First-principles data

one adsorbed Nb atom on an Cu(110) substrate by r2SCAN+rVV10 (remark: the adatom is metastable, as it's lower once it enters or rearranges the surface; functionals disagree on its spin) -> place-exchange energy with a surface atom -0.586 eV